Crystal; System; Method; Remark; Result
SiO₂(0001) (α-quartz) with a surface hydroxyl density of 9.7 nm⁻² in the form of geminal silanols; etch step (*O)2SiF2 + HF(g) → (*O)SiF3 + *OH (HF breaking the Si-O back bond, with a neighbouring group of the surface as the proton's relay), 1.44 nm² slab cell; ωB97M-V//r2SCAN+rVV10; "r2SCAN+rVV10 missed its lab check on barriers; a higher saddle may lie on the way; the saddle covers only a later part of the step"; "activation barrier (from the adsorbed state) 1.06 eV; transition-state energy (relative to the separated reactants) 0.59 eV"
Si(100)-(2×1), with one NH2 and one H on each dimer, and every NH2 on the same side of the row; reaction NH2* + aniline → NHPh* + NH3 (surface group's replacement), 1.18 nm² cell; HSE06-D3(BJ)//r2SCAN+rVV10 with a ωB97M-V cluster correction; not checked against measurements; "activation barrier (from the adsorbed state) 1.56 eV; transition-state energy (relative to the separated reactants) 0.92 eV; reverse barrier (from the adsorbed products) 1.56 eV; overall barrier (largest rise from any state to a later one, desorption included) 1.56 eV"
bare silicon (001) wafer surface, 2×1 reconstructed; reaction SiH2Cl2(g) → SiHCl2* + H* (dissociative adsorption) at neighbouring atoms of two dimers in one row (bare Ge and bare Ge), in-plane supercell area 2.36 nm²; RPBE//r2SCAN+rVV10; "r2SCAN+rVV10 missed its lab check on barriers; a state with two lone dangling bonds may have a lower, spin-polarized form"; "activation barrier (from the adsorbed state) 0.51 eV; transition-state energy (relative to the separated reactants) 0.70 eV; reverse barrier 1.26 eV; overall barrier (largest rise from any state to a later one) 0.70 eV"
a-Al₂O₃ (F coverage: 7.2 nm⁻²); reaction F* + SiMe3(NMe2) → NMe2* + SiMe3F (SiMe3(NMe2) = (dimethylamino)trimethylsilane), in-plane cell area 1.11 nm²; ωB97M-V//r2SCAN+rVV10; "r2SCAN+rVV10 missed its lab check on barriers; one patch of a glass that a learned potential made; other bonds change too; the slab has a lower form"; "activation barrier (from the adsorbed state) 1.95 eV; transition-state energy (relative to the separated reactants) -0.05 eV"
β-Si3N4(0001) with 6.0 NH2 and 6.0 NH per nm²; reaction N-H* + SiH3(NiPr2) → N-SiH3* + HNiPr2 (first ligand exchange), 1.50 nm² cell; ωB97M-V//r2SCAN+rVV10; r2SCAN+rVV10 missed its lab check on barriers; "activation barrier (from the adsorbed state) 1.54 eV; transition-state energy (relative to the separated reactants) 0.93 eV; reverse barrier (from the adsorbed products) 1.69 eV; overall barrier (largest rise from any state to a later one, desorption included) 1.54 eV"
glassy Hf₂Si₂O₅N₂; reaction Si-O + H2O → Si-OH + H-O of one molecule with one Si-O bond, averaged over 3 representative bonds; rev-vdW-DF2 on r2SCAN+rVV10 geometries; "barely checked against measurements; a learned potential made the glass; probably about 0.2 eV too low, to judge by coupled cluster on molecules; the search is unsure in glasses with a metal; at some sites the attacked bond doesn't fully break; a higher saddle may lie on the way; includes the molecule's move from another atom, where it may react more easily; at some sites a higher saddle may lie on the way"; activation barrier (from the molecule's lowest state beside the bond) 1.98 eV